First-principles data

[DFT-HSE06] zinc-blende InP [F-43m], In on P's site, charge +1, spin 3/2, about Td symmetry, nucleus: P with 4 In at 2.55 to 2.56 Å, 8.38 Å from the atom with the most spin, mean of 12 alike: net spin within the atom's Voronoi cell = 0.015 electrons, integrated s spin density inside the atomic PAW sphere = 0.001 electrons, spin-up minus spin-down p occupation in the atom's PAW sphere = 0.008 electrons
[DFT-HSE06] V_O with added H near the a-HfO2/a-Al2O3 interface, 0.9 Å into the amorphous HfO2 from interface 1 (remark: one site in one model; a nearby site is lower; a lower state of another sort isn't counted; includes a wider rearrangement of the stack; not checked against measurements): binding energy with respect to atomic H (positive = exothermic binding), q = +1 → +1 = 3.89 eV